Calculated properties

crystal; case; functional; remark; segregation energy from a substitutional site in bulk Mo (negative if bound) [eV]
Cl at the symmetric Σ17 [001] tilt grain boundary with (530) boundary plane in bcc Mo; X_Mo substitutional at the GB, distance to GB plane 0.6 Å, one X atom per 0.87 nm²; r2SCAN; this method missed its lab check; -2.05